Q: What does ωB97X-D3(BJ) give for the Ga(C2H5)2(NH2)···NH3 precursor complex on the gas-phase protolysis pathway to Ga(C2H5)(NH2)2 + C2H6 (2S+1 = 1)?
A: The r(Ga–C) of the scissile bond is 1.99 Å, the Mayer bond order of the Ga–C bond broken in the reaction is 1.01, the r(H–N) of the scissile bond is 1.01 Å, the Mayer bond order of the H–N bond broken in the reaction is 0.97, the separation of the gallium and nitrogen atoms between which the reaction forms a bond is 2.19 Å and the Ga-N Mayer bond order (bond formed by the reaction) is 0.38.

Q: What does ωB97X-D3(BJ) give for the initial complex of Ga(C2H5)(CH3)2 with Al(CH3)3 on the gas-phase ligand-exchange pathway to Ga(CH3)3 + Al(C2H5)(CH3)2 (2S+1 = 1)?
A: The r(Ga–C) of the scissile bond is 1.98 Å, the Mayer bond order of the Ga–C bond broken in the reaction is 1.05, the r(Al–C) of the scissile bond is 2.13 Å, the Mayer bond order of the Al–C bond broken in the reaction is 0.58, the separation of the gallium and carbon atoms between which the reaction forms a bond is 2.18 Å and the Ga-C Mayer bond order (bond formed by the reaction) is 0.55.